Simulation summary

Rb3OI (space group P63/mmc), S substituting for I, 1 in 6 by DD-RSH-CAM → total spin magnetic moment of the cell 1 μB, largest single-site spin moment (m_max) 0.138 μB